r2SCAN+rVV10 run on Ag2CdGeTeSe3 in Cm finished: volume = 27.2 Å³ per atom
r²SCAN run on Sc3Cu5 (001) in P4/mmm, No. 123 finished: surface energy = 1.71 J/m²
r2SCAN+rVV10 run on IrIn31Sb32 in Cm finished: formation energy = -0.17 eV per atom
HSEsol run on Ba16Ag15Sb15PH in Cm, No. 8 finished: formation energy = -0.90 eV per atom
r²SCAN run on Lu5Pd4Zr10N20 (13-1) in C2/m, No. 12 finished: surface energy = 1.55 J/m²
r2SCAN+rVV10 run on MoRe2As7 in I4/mmm, No. 139 finished: magnetic moment = 0.00 μB per atom
r2SCAN+rVV10 run on monoclinic BaCO3 in P2_1/m, No. 11 finished: density = 4.29 g/cm³, energy above competing phases = 18 meV/atom, cohesive energy = 6.15 eV/atom; vs measured: BaCO3 (Pnma): density 4.29 g/cm³ (293 K)
r²SCAN run on Rh2In3As in Fmm2 finished: magnetic moment = 0.00 μB per atom
r2SCANh run on Ba7CrNb16O48 in Pm, No. 6 (remark: the magnetic order is undecided) finished: magnetic moment = 0.06 μB per atom
r²SCAN run on Y6Mg6N4Se7Br2F2 in C2/m, No. 12 finished: bulk modulus = 74 GPa
r²SCAN run on Si3O6S in P2_1, No. 4 finished: density = 2.10 g/cm³, energy above competing phases = 18 meV/atom, cohesive energy = 6.10 eV/atom
r²SCAN run on K2ZrO3 in Pnma, No. 62 finished: formation energy = -2.69 eV per atom
r2SCAN+rVV10 run on Cs3ThRu4Si2P2 (001) in P4/nmm, No. 129 finished: surface energy = 0.10 J/m²
r²SCAN run on Ba2AuN in R-3m (remark: with spin-orbit coupling) finished: energy above competing phases = 55 meV/atom
r²SCAN run on CsBe4P3 in P4/mmm, No. 123 finished: formation energy = -0.46 eV per atom
the study of adsorption in HSE06+D4 (starting from r2SCAN+rVV10's structures) run on ZnIn2SiP4 (100) in I-4, No. 82 finished: adsorption energy of H by HSE06+D4 = -0.49 eV
r2SCAN+rVV10 run on Ca2BiI in R-3m finished: density = 4.92 g/cm³, energy above competing phases = 25 meV/atom, cohesive energy = 3.46 eV/atom
r²SCAN run on TiTaC2 in P6_3/mmc, No. 194 finished: formation energy = -0.80 eV per atom
r²SCAN run on Sc10Sn6N in P-31m, No. 162 finished: density = 5.29 g/cm³, cohesive energy = 4.72 eV/atom, states at Fermi level = 0.521 per eV per atom
r2SCANh run on Ga26PbGeAs26 in R3m, No. 160 finished: density = 5.43 g/cm³, energy above competing phases = 23 meV/atom
HSE run on PbSb2O6-type SrSb2O6 in P-31m finished: calculated least direct gap = 5.06 eV
r²SCAN run on Pd7Te2 (10-11) in R-3, No. 148 (remark: on (10−11), next to Pd) finished: barrier to splitting gaseous CH4 in r2SCAN = 0.68 eV, barrier to splitting adsorbed CH4 in r2SCAN = 0.85 eV, transition-state energy for splitting CH4 in r2SCAN = 0.68 eV, energy of CH4's fragments side by side in r2SCAN = 0.44 eV
r2SCAN+rVV10 run on Zn2FeRu(P2O7)2 in P-1, No. 2 finished: shear modulus = 56 GPa, Young's modulus = 148 GPa
r2SCAN, against HSE06's band edges run on BeGeN2 in Pna2_1, No. 33, Ga incorporated on the Ge sublattice finished: Ga's acceptor level above the valence-band top = 0.46 eV, defect's deepest level, from the nearer band edge = 0.46 eV